Calculated properties

MS0 run on MgPt2Al (P4/mmm), -0.5% uniaxial strain along [001] finished: DOS near EF (about ±0.2 eV) = 0.251 states/eV per atom, average Fermi velocity = 8.152 10⁵ m/s, E_strained − E_unstrained = 0.153 meV per atom, uniaxial stress (+ tensile, − compressive) = -0.791 GPa
r2SCAN meta-GGA run on VPd₂ (Immm), -2% biaxial strain in the (010) plane finished: DOS near EF (about ±0.2 eV) = 0.763 states/eV per atom, average Fermi velocity = 4.461 10⁵ m/s, E_strained − E_unstrained = 6.789 meV per atom, direction-averaged in-plane stress σip (positive for tension) = -4.274 GPa
r2SCAN meta-GGA run on Al (R3̄m) finished: DOS near EF (about ±0.2 eV) = 0.380 states/eV per atom, average Fermi velocity = 13.01 10⁵ m/s, isotropic shear modulus μ (Hill approximation) = 34.67 GPa, isotropic Young's modulus in the Voigt–Reuss–Hill (VRH) scheme = 92.20 GPa, elastic constant C11 = 143.1 GPa, elastic constant C12 = 62.69 GPa [expt.: Al (Fm-3m): shear modulus 27 GPa (291 K); Al (fcc, Fm-3m): Young's modulus 70 GPa]
DFT-LDA run on MoCu₄ (I4/m) finished: DOS near EF (about ±0.2 eV) = 0.874 states/eV per atom
r2SCAN meta-GGA run on MnFe5PtCo (Amm2), at 7.5 GPa finished: DOS near EF (about ±0.2 eV) = 0.399 states/eV per atom, spin polarisation of the electronic states near the Fermi level = -15.79 %, max. atomic spin moment ms = 3.151 μ_B
optPBE-vdW run on PtRuF6 (P312) finished: DOS near EF (about ±0.2 eV) = 0.547 states/eV per atom, max. atomic spin moment ms = 0.068 μ_B
HSEsol run on MgGa₆Al (P4/mmm), at 7.5 GPa (remark: doubtful: the k-mesh, or the interpolation on it, may be too coarse) finished: DOS near EF (about ±0.2 eV) = 0.286 states/eV per atom
GGA-PBEsol run on Ba₆CdAu (I4/mmm) finished: DOS near EF (about ±0.2 eV) = 1.178 states/eV per atom
OFR2 run on W (Cccm) finished: DOS near EF (about ±0.2 eV) = 0.959 states/eV per atom
HSE06 hybrid DFT run on Cu₃AsSe₄ (Pm), on the lattice of Cu3AsS4 finished: DOS near EF (about ±0.2 eV) = 0.328 states/eV per atom
r2SCAN meta-GGA run on PdNi₂AsTe (P2₁/m) finished: DOS near EF (about ±0.2 eV) = 0.623 states/eV per atom
BEEF-vdW run on RuIr (Pmma) finished: DOS near EF (about ±0.2 eV) = 1.002 states/eV per atom, average Fermi velocity = 4.660 10⁵ m/s
r2SCAN meta-GGA run on LiO₂ (Pnnm) finished: DOS near EF (about ±0.2 eV) = 0.536 states/eV per atom
optPBE-vdW run on Ru3PtNiAl5 (P4mm), +3% shear strain between [001] and [100] finished: DOS near EF (about ±0.2 eV) = 0.407 states/eV per atom
HSE06 hybrid DFT run on TiAg (P4/mmm) finished: DOS near EF (about ±0.2 eV) = 1.035 states/eV per atom, average Fermi velocity = 4.546 10⁵ m/s, elastic constant C11 = 50.96 GPa, elastic constant C12 = 195.0 GPa, elastic constant C13 = 98.82 GPa, elastic constant C33 = 164.9 GPa
DFT-LDA run on Ag₃In₄ (C2/m) finished: DOS near EF (about ±0.2 eV) = 0.415 states/eV per atom
DFT-LDA run on TaC (P6̄2m), on the lattice of TaN finished: DOS near EF (about ±0.2 eV) = 0.682 states/eV per atom
GGA-PBEsol run on Co₂NiIn (P4/mmm) finished: DOS near EF (about ±0.2 eV) = 1.394 states/eV per atom, average Fermi velocity = 1.664 10⁵ m/s, spin polarisation of the electronic states near the Fermi level = -81.65 %, isotropic shear modulus μ (Hill approximation) = 61.04 GPa, isotropic Young's modulus in the Voigt–Reuss–Hill (VRH) scheme = 164.4 GPa, elastic constant C11 = 227.5 GPa
r2SCAN meta-GGA run on Pt₃Se₄ (C2/m) finished: DOS near EF (about ±0.2 eV) = 0.391 states/eV per atom
LAK run on Ni5Mn2Sb (I4/mmm) finished: DOS near EF (about ±0.2 eV) = 0.535 states/eV per atom, max. atomic spin moment ms = 3.755 μ_B
GGA-PBEsol run on CoNiP (P4/nmm), -3% biaxial strain in the (100) plane (remark: doubtful: the average over energy may be far from the value at the Fermi level itself, and can even change the other way) finished: DOS near EF (about ±0.2 eV) = 0.200 states/eV per atom
r2SCAN meta-GGA run on Nb₅Ge (P6̄2m) finished: DOS near EF (about ±0.2 eV) = 0.845 states/eV per atom
HSE06 hybrid DFT run on Ir₃AgCu₄ (Cm) finished: DOS near EF (about ±0.2 eV) = 0.733 states/eV per atom
r²SCAN+D3(BJ)-ATM run on Cd₃N₂ (P3̄m1) finished: DOS near EF (about ±0.2 eV) = 0.085 states/eV per atom